DFT results

compound, case, functional, remark, result
(101) surface of α-cristobalite SiO2 with 4.9 F/nm², "ligand transfer F* + BF2Cl → Cl* + BF3, which hands Cl to a top Si atom (originally bonded to 3 O and 1 F), 1.63 nm² cell", rev-vdW-DF2//r2SCAN+rVV10, not checked against measurements, E_ads of the reactant prior to reaction (more negative = stronger binding) -0.22 eV; ΔE (separated reactants → separated products) -0.11 eV; E(adsorbed products) − E(separated reactants) -0.32 eV; reaction energy of the product desorption step 0.20 eV
otherwise clean GaAs(110) surface, "reaction H2(g) + Cl* → H* + HCl(g) (exchange with a surface group; the molecule's H atom bonds to the surface group's Cl atom, and the rest of the molecule stays on the surface) at a surface Ga atom, a neighbouring As bears H, 1.35 nm² cell", HSE06-D3(BJ)//r2SCAN+rVV10, not checked against measurements, "adsorption energy before reaction, E(adsorbed) − E(separated) -0.14 eV; energy of the separated products relative to the separated reactants 1.13 eV"